Computed values

| Formula | Case | Method | Remark | Result |
|---|---|---|---|---|
| an isolated pair of neutral Mn and Ni atoms | lowest electronic state found, spin-unrestricted | scalar-relativistic CCSD(T) | unlike r2SCAN's | net unpaired electron count at an internuclear distance of 1.2 Å 1; net unpaired electron count at an internuclear distance of 2 Å 7 |
| neutral Se atom interacting with a neutral Sb atom in vacuum | for the lowest-energy unrestricted determinant found | scalar-relativistic r2SCAN | - | net unpaired electron count at an internuclear distance of 1.4 Å 1; net unpaired electron count at an internuclear distance of 1.5 Å 1; net unpaired electron count at an internuclear distance of 1.6 Å 1; net unpaired electron count at an internuclear distance of 1.8 Å 1; net unpaired electron count at an internuclear distance of 2 Å 1; net unpaired electron count at an internuclear distance of 2.2 Å 1 |
| neutral He atom interacting with a neutral Ba atom in vacuum | for the lowest-energy unrestricted determinant found | scalar-relativistic r2SCAN | - | net unpaired electron count at an internuclear distance of 1.1 Å 2; net unpaired electron count at an internuclear distance of 1.2 Å 0.00; net unpaired electron count at an internuclear distance of 1.3 Å 0.00; net unpaired electron count at an internuclear distance of 1.4 Å 0.00; net unpaired electron count at an internuclear distance of 1.5 Å 0.00; net unpaired electron count at an internuclear distance of 1.6 Å 0.00 |
| an isolated pair of neutral Ga and Sn atoms | lowest electronic state found, spin-unrestricted | scalar-relativistic PBE0 | unlike r2SCAN's | net unpaired electron count at an internuclear distance of 0.35 Å 3; net unpaired electron count at an internuclear distance of 2 Å 3 |
| neutral S atom interacting with a neutral Ga atom in vacuum | for the lowest-energy unrestricted determinant found | scalar-relativistic r2SCAN | - | net unpaired electron count at an internuclear distance of 0.5 Å 1; net unpaired electron count at an internuclear distance of 0.6 Å 1; net unpaired electron count at an internuclear distance of 0.7 Å 1; net unpaired electron count at an internuclear distance of 0.8 Å 1; net unpaired electron count at an internuclear distance of 0.9 Å 1; net unpaired electron count at an internuclear distance of 1 Å 1 |
| neutral Y atom interacting with a neutral Zr atom in vacuum | for the lowest-energy unrestricted determinant found | scalar-relativistic r2SCAN | - | net unpaired electron count at an internuclear distance of 2.2 Å 1 |
| neutral Rb atom interacting with a neutral Cs atom in vacuum | for the lowest-energy unrestricted determinant found | scalar-relativistic r2SCAN | - | net unpaired electron count at an internuclear distance of 0.9 Å 0.00; net unpaired electron count at an internuclear distance of 1 Å 0.00; net unpaired electron count at an internuclear distance of 1.2 Å 2; net unpaired electron count at an internuclear distance of 1.5 Å 2; net unpaired electron count at an internuclear distance of 1.6 Å 0.00; net unpaired electron count at an internuclear distance of 1.8 Å 0.00 |
| an isolated pair of neutral Si and As atoms | lowest electronic state found, spin-unrestricted | scalar-relativistic r2SCAN | - | net unpaired electron count at an internuclear distance of 1.1 Å 1; net unpaired electron count at an internuclear distance of 1.2 Å 1; net unpaired electron count at an internuclear distance of 1.3 Å 1; net unpaired electron count at an internuclear distance of 1.4 Å 1; net unpaired electron count at an internuclear distance of 1.5 Å 1; net unpaired electron count at an internuclear distance of 1.6 Å 1 |
| neutral K atom interacting with a neutral Sr atom in vacuum | for the lowest-energy unrestricted determinant found | scalar-relativistic r2SCAN | - | net unpaired electron count at an internuclear distance of 3.5 Å 1; net unpaired electron count at an internuclear distance of 3.75 Å 1; net unpaired electron count at an internuclear distance of 4 Å 1 |
| neutral Ge atom interacting with a neutral Rb atom in vacuum | for the lowest-energy unrestricted determinant found | scalar-relativistic r2SCAN | - | net unpaired electron count at an internuclear distance of 2.2 Å 3; net unpaired electron count at an internuclear distance of 2.4 Å 3; net unpaired electron count at an internuclear distance of 2.6 Å 3 |
| neutral Te atom interacting with a neutral I atom in vacuum | for the lowest-energy unrestricted determinant found | scalar-relativistic r2SCAN | - | net unpaired electron count at an internuclear distance of 0.35 Å 3; net unpaired electron count at an internuclear distance of 0.4 Å 3; net unpaired electron count at an internuclear distance of 0.45 Å 1; net unpaired electron count at an internuclear distance of 0.5 Å 1; net unpaired electron count at an internuclear distance of 0.6 Å 3; net unpaired electron count at an internuclear distance of 0.7 Å 3 |
| an isolated pair of neutral Al and W atoms | lowest electronic state found, spin-unrestricted | scalar-relativistic r2SCAN | spin-contaminated, so the true ground state's may differ | net unpaired electron count at an internuclear distance of 0.5 Å 1; net unpaired electron count at an internuclear distance of 2.2 Å 5 |